Calculated properties

Within DFT (r2SCAN), Ta3B4 [Immm] is found to have a frequency-pressure slope of the highest phonon mode of 4.0 cm-1/GPa, a −d ln ω_max/d ln V of 1.58, a γ_min for phonon modes with ω ≥ 50 cm-1 of 1.31 and a B0 of 308 GPa.